Computed values

ωB97X-D3(BJ) predicts that the MoO₂(CH₃)Br···Ga(CH₃)₂Br product complex formed by gas-phase ligand exchange between MoO₂Br₂ and Ga(CH₃)₃ (singlet spin state) has an entropy change from the isolated reactants at 298 K and 1 bar of -175.4 J/(mol K), a d(O–Ga) of the additional bond between the reactants of 2.04 Å, a Mayer bond order of the additional O–Ga bond between the two reactants of 0.38 and a Hirshfeld charge of the first reactant fragment of -0.10 e.

ωB97X-D3(BJ) predicts that gaseous MoO2H(iPr-amd) (name: (N,N'-diisopropylacetamidinato)hydridodioxomolybdenum) has a minimum H-Mo-O angle of 98 degrees, a maximum H–Mo–O valence angle of 99 degrees, a bond angle ∠(N–Mo–N) of 61 degrees, a minimum N-Mo-O angle of 103 degrees, a maximum N–Mo–O valence angle of 124 degrees and a bond angle ∠(O–Mo–O) of 113 degrees.

r2SCAN on r2SCAN+rVV10 geometries gives HfS₂ (P-3m1) with 2.08% of the S sites occupied by As (6.2×10²⁰ cm⁻³) (periodically doped bulk layered solid, neutral dopants, cell held at the pristine r2SCAN+rVV10 size and shape, no spin-orbit interaction) (remark: not checked against measurements; the valence band edge is ill-defined) a theoretical mean energy of the lowest minority-spin As p level in the gap (above the valence band edge) of 0.050 eV, a theoretical bottom of the lowest minority-spin As p level in the gap (above the valence band edge) of -0.03 eV, a theoretical top of the lowest minority-spin As p level in the gap (above the valence band edge) of 0.14 eV, a filling of the lowest minority-spin As p level in the gap of 100 % and a share on As of the lowest minority-spin As p level in the gap of 28 %.

r2SCAN gives an O vacancy near the interface of SiO₂ on Si₀.₇₅Ge₀.₂₅(001) strained to Si (0.1 Å into the amorphous SiO2 from interface 1, total charge +1, reaction: Si-H-Si → Si-Si + H on a nearby anion) (remark: one path at one site in one model; not checked against measurements) a ΔE = E_final − E_initial of 0.83 eV.

LC-ωPBE-D3(BJ)/SMD//B3LYP-D4 predicts that Al-N bond breaking by acid hydrolysis (H₃O⁺, aqueous) in the AlF₂(H₂O)-NHAl(OH)₂(H₂O) cluster model of AlN (3 additional explicit water molecules, 1 M etchant, hydrolysis) (remark: this method missed its lab check; includes the metal's uptake of water; the metal may hold too few waters; forms with a further bridge, which can be much lower, were left out) has a G_rel of the reactant complex (RC) at 25 °C, with the infinitely separated reactants set to zero of -28.0 kJ/mol, a Gibbs free energy of activation for Al–N bond cleavage at 25 °C relative to the separated reactants of 36.8 kJ/mol and a free energy of the product complex with respect to the isolated reactants at 25 °C of -81.3 kJ/mol.

HSE06 predicts that a hydrogen interstitial defect (Hᵢ) in wurtzite BeO (P6₃mc) (total magnetization (μB): 0 for q = +1, 1 for q = 0, metastable minimum for q = +1) (remark: one charge is never the lowest (negative U); one vibration describes it poorly; from an extrapolated curve; such barriers missed their lab check, and real ones can be far lower) has a classical barrier for electron capture at charge state +1 (configuration-coordinate diagram) of 0.02 eV and a Marcus-theory energy barrier to electron capture, initial charge +1 of 0.00 eV.

r2SCAN predicts that SiO₂ (P4₁2₁2) (low cristobalite, (010)[100] shear, all other stress components relaxed) (remark: past the first instability in r2SCAN) has a lowest zone-center optical phonon frequency at 56% shear strain (negative if imaginary) of 1.42 THz.

rev-vdW-DF2 predicts that gaseous Fe(C5H4Cl)2 (C5H4Cl has SMILES Clc1cc[cH-]c1) (from the C2/c crystal, 2 f.u. per primitive cell) has a permanent dipole moment of 2.54 D, a harmonic frequency of the softest vibrational mode of 23 cm⁻¹ and a ⟨Fe–C⟩ of 2.030 Å.